{"formula": "B6 Cr5 (1 3 1)", "sg": "Cmmm, No. 65", "xc": "r2SCAN", "work function φ [eV]": 4.99}
{"formula": "Hg2 Pd1 Pt1 (1 5 1)", "sg": "Cmcm, No. 63", "xc": "r2SCAN", "γ_surf [J/m2]": 0.79}
{"formula": "pyrite iridium ditelluride (1 0 0)", "case": "slab: large", "xc": "RPBE", "RPBE-calculated adsorption energy E_ads for NH3 [eV]": -0.21}
{"formula": "Ba1 S4 W1", "sg": "I4_1/acd, No. 142", "xc": "r2SCAN+rVV10", "computed bandgap energy [eV]": 2.18}
{"formula": "BaCaLaZnO4F", "sg": "Fmmm", "xc": "PBE0", "mean atomic volume [A^3/atom]": 14.6}
{"formula": "Pt2 Re1 W1 (0 1 0)", "sg": "Pmm2, No. 25", "xc": "r2SCAN", "γ_surf [J/m2]": 2.54}
{"formula": "C1 Fe2 Si1 U1", "sg": "Cmcm, No. 63", "xc": "r2SCAN", "E_form [eV/atom]": -0.31}
{"formula": "Al1 Mg12 Se16 Zn3", "sg": "R3m, No. 160", "xc": "r2SCAN", "elastic shear modulus [GPa]": 19, "E-modulus [GPa]": 50}